## cubic Sc2MnSe4(110) slab (No. 227), terminated by half a layer of Se over half a layer of Sc, half a layer of Se and MnScSe2, from the bulk band edges
DFT (r2SCAN) results
ionization potential: 5.93 eV

## Tl2Se3 (C2/c), (001) surface, ending in half a plane of Se over Se and Tl, from the bulk band edges
r2SCAN+rVV10 results
ionization potential: 4.78 eV

## triclinic Ca3Cr3P4O16(100) slab (No. 2), terminated by Ca over O, from the bulk band edges
r2SCAN+U results
ionization potential: 4.33 eV

## monoclinic boron disulfide(10-1) slab (No. 14), terminated by S (out of BS) over 2 S, B (out of BS), S, B, B, S and BS, from the bulk band edges
r2SCAN+rVV10 results
ionization potential: 6.03 eV

## Ca2Mn3O8 (C2/m), (100) surface, ending in Ca over 4 O, from the bulk band edges
hybrid DFT (HSE06) results
ionization potential: 3.95 eV

## rock-salt MnO (Fm-3m), (110) surface, ending in MnO over MnO, from the bulk band edges
r2SCAN+U results
ionization potential: 4.51 eV

## monoclinic Ga2BaSi2O8(11-1) slab (No. 15), terminated by GaSi over 2 O, from the bulk band edges
hybrid DFT (HSE06) results
ionization potential: 8.04 eV

## Sr2Ni(SeO3)3 (P-1), (001) surface, ending in O over Se, O, O and O, from the bulk band edges
r2SCAN+U results
ionization potential: 7.10 eV